formula, symmetry, system, theory, remark, result
AgBi3S6, P-1, "+1.6% strain along the [010] axis, no transverse cell relaxation", PBEsol, -, lowest Γ-point phonon frequency excluding acoustic modes (imaginary reported as negative) 28.55 cm-1
BiCsRb2, Fm-3m, -, r²SCAN, -, lowest Γ-point phonon frequency excluding acoustic modes (imaginary reported as negative) 39.61 cm-1
Cd5S2Se2Te, R3m, -, r²SCAN, -, lowest Γ-point phonon frequency excluding acoustic modes (imaginary reported as negative) 38.25 cm-1
Cu3HfS4, P-43m, cell parameters taken from HfAg3S4, PBEsol, without LO-TO splitting, highest-frequency Γ mode without LO–TO splitting 385 cm-1